DFT results

crystal; system; theory; remark; shortest Ru-Ir distance [Å]; Bader charge of the Ru solute [e]; expansion normal to the boundary, relative to the clean one [Å]
Ru at the Σ5 (210)[001] symmetric tilt grain boundary in fcc Ir; substituting for Ir, 6.05 solute atoms per nm²; r2SCAN; the solute's site lies off the boundary plane; 2.59; 0.38; -0.03